Computed values

Ta3Ti (R-3m, No. 166), fixed TiMo3 cell by DFT-PBEsol → resistivity times mean free path, ρλ (in the basal plane) 4.314 10⁻¹⁶ Ω m², resistivity times mean free path, ρλ (along c) 4.323 10⁻¹⁶ Ω m²
monoclinic hafnium dioxide (P2_1/c, No. 14) by DFT-HSE06 → calculated band gap 5.69 eV; vs lab value: band gap = 5.7 eV (monoclinic)
MgNi6P4 (P-6m2) by DFT-PBE → energy of formation -0.53 eV/atom
TlCl (F-43m) by DFT-r2SCAN → calculated band gap 3.46 eV; vs lab value: TlCl (Pm-3m): band gap = 3.22 eV (indirect)
CaHf2O6Sn (Amm2, No. 38) by DFT-PBE → hole mass (harmonic mean over directions) 0.711 m_e
Bi2CdMn (P4/nmm, No. 129) by PW91 → energy of formation 0.22 eV/atom
Al3N8Ta3 (P-6, No. 174), pressurized to 15 GPa by GLLB-SC → calculated band gap 2.06 eV
VPtS2Se2 (P-3m1), -0.8% biaxial strain in the (0001) plane by PBE+D3(BJ) → strain normal to the (0001) plane 1.314 %